Computed values

Crystal & Space group & Method & Field gradient Vzz (Ra) [×10²¹ V/m²] & Field gradient's asymmetry (Ra) & Field gradient Vzz (Ca) [×10²¹ V/m²] & Field gradient's asymmetry (Ca) & Quadrupole coupling size (Ca) [MHz] & Highest NQR line (Ca) [MHz] \\
\hline
Bi$_2$MgCaRa & Cmc2$_1$ & r2SCAN+rVV10 & -7.23 & 0.26 & 1.17 & 0.25 & 1.16 & 0.247 \\